Calculated properties

perturbation theory (r2SCAN) gives hexagonal LaHBr2 [P63/mmc, no. 194] a clamped-ion permittivity ε_∞ used for AMSET transport calculations of 4.1.